Within r2SCAN+rVV10, cubic Zr₃Cd₃O [Fd3̄m] is found to have a magnetization M of 0.00 μB/atom.